Computed values

Crystal; Functional; Remark; E_m of the Ga–vacancy complex on Cu sites [eV]
Ga diffusion in Cu (bulk); PBEsol; the same calculation in r2SCAN missed its lab check; 0.84